Simulation summary

low-density a-InGaZnO$_{4}$ (ρ = 5.53 g/cm³), In atom (bonded to 4 O; to 5 O without the defect; 2.64 Å from the defect) at an O vacancy holding one H (charge +1; as H on metal; the missing O was bonded to 3 In and 1 Ga; nearest metals Ga at 1.9 Å, In at 2.2 Å, In at 2.4 Å, In at 2.6 Å and Zn at 3.3 Å); HSE06 on r2SCAN geometries (remark: such values missed their lab check, which had only other elements; a learned potential made the glass; includes a lasting rearrangement of the glass; the sign means little, as η is near 1); quadrupole coupling C_Q of ¹¹⁵In: -196 MHz